First-principles data

According to DFT (r2SCAN), CaMgHf2P4 (P4/mmm) (under +6.75% shear between [110] and [001]) has a density of states within about 0.2 eV of the Fermi level of 0.192 states/eV per atom, an energy relative to the unstrained cell of 14.30 meV/atom and a shear stress of 3.551 GPa.
At the TPSS level, HfTaC2 (R-3m) shows a density of states within about 0.2 eV of the Fermi level of 0.280 states/eV per atom and a mean Fermi velocity of 7.467 10⁵ m/s.
At the PBE+D3(BJ) level, TiMoSe4 (P-6m2) (uniaxial [0001] strain of -0.75%) (remark: doubtful) shows a density of states within about 0.2 eV of the Fermi level of 0.232 states/eV per atom.
At the DFT-PBEsol level, Mn3Fe3Ga2 (Amm2) (-1.5% biaxial strain in the (010) plane) (remark: doubtful) shows a density of states within about 0.2 eV of the Fermi level of 1.012 states/eV per atom and an energy relative to the unstrained cell of 13.51 meV/atom.
At the DFT-PBE level, Cu4In3Sn (Pmm2) shows a density of states within about 0.2 eV of the Fermi level of 0.330 states/eV per atom.
According to DFT-PBE, TaMo2 (Fmmm) has a density of states within about 0.2 eV of the Fermi level of 0.534 states/eV per atom and a mean Fermi velocity of 7.288 10⁵ m/s.
At the DFT-PBE level, PtNiSi2 (Pmn2_1) (-0.8% (100) biaxial strain) shows a density of states within about 0.2 eV of the Fermi level of 0.285 states/eV per atom, an energy relative to the unstrained cell of 1.065 meV/atom and a mean in-plane stress, positive in tension of -1.543 GPa.
At the revPBE level, FeCoPd2 (Pmmm) shows a density of states within about 0.2 eV of the Fermi level of 0.933 states/eV per atom, a mean Fermi velocity of 2.916 10⁵ m/s, a spin polarisation near the Fermi level of -70.69 % and a largest spin moment on one atom of 2.996 μB.
According to DFT-PBE, molybdenum monocarbide (P6_3/mmc) (keeping the MoN lattice) has a density of states within about 0.2 eV of the Fermi level of 0.354 states/eV per atom and a mean Fermi velocity of 3.708 10⁵ m/s.
According to revPBE, MgPt2 (Fd-3m) (remark: doubtful) has a density of states within about 0.2 eV of the Fermi level of 0.688 states/eV per atom.
At the DFT-PBE level, NbW2Mo3 (C2/m) (biaxially strained by +1.6% in the (001) plane, cell otherwise fixed) shows a density of states within about 0.2 eV of the Fermi level of 0.492 states/eV per atom.
At the DFT-PBEsol level, NiPt (Pm-3m) shows a density of states within about 0.2 eV of the Fermi level of 1.644 states/eV per atom, a mean Fermi velocity of 3.248 10⁵ m/s and an energy relative to the CuPt type structure of 38.71 meV/atom.
At the DFT-PBE level, TaVCSn (Pmm2) (P = 10 GPa) shows a density of states within about 0.2 eV of the Fermi level of 0.537 states/eV per atom and a mean Fermi velocity of 3.237 10⁵ m/s.
According to PBE+D3, Zn2Cd2O3S (P4/mmm) (remark: doubtful) has a density of states within about 0.2 eV of the Fermi level of 0.106 states/eV per atom.
At the DFT (r2SCAN) level, ordered Fe2In0.5Al0.5B2 (Cmmm) (remark: not the ground state) shows a density of states within about 0.2 eV of the Fermi level of 0.170 states/eV per atom, a spin polarisation near the Fermi level of 34.76 % and a largest spin moment on one atom of 1.616 μB.
According to revTPSS, ZrPt2Se6 (P-3m1) has a density of states within about 0.2 eV of the Fermi level of 0.151 states/eV per atom.